## C2H4 on the Al/Cu-terminated (101) facet of the θ phase of CuAl2
rev-vdW-DF2 results
minimum bond length from adsorbed-species carbon to surface aluminum: 2.03 Å
longest C–H bond in the adsorbed species: 1.11 Å
d(C–C) in the adsorbate: 1.53 Å